DFT results

Formula & Space group & System & Functional & Remark & Result & experiment \\
\hline
AgZnPS$_{4}$ & I$\bar{4}$, no. 82 & $\mathrm{Ge_{P}}$, 1 out of 5 & PBEsol+D3(BJ) & - & computed largest energy gap near the Fermi level 2.221 eV; computed E$_{LUMO}$ − E$_{HOMO}$ 0.000 eV & undoped AgZnPS4 (phase not stated): band gap = 2.76 eV \\
Zr$_{5}$NbCN$_{5}$ & P4/mmm, no. 123 & - & r2SCAN & - & average DOS within approximately ±0.4 eV of the Fermi level 0.278 states/eV per atom & - \\
B2 TiRu & Pm$\bar{3}$m, no. 221 & - & r2SCAN-L & - & average DOS within approximately ±0.4 eV of the Fermi level 0.288 states/eV per atom & - \\
Si7C3Ge4 & P1 & Ga substituting for Si (site 6 of 7), 1 in 14 & mBEEF & doubtful: it includes the strain energy of another functional's geometry & energy of substitution -0.12 eV & - \\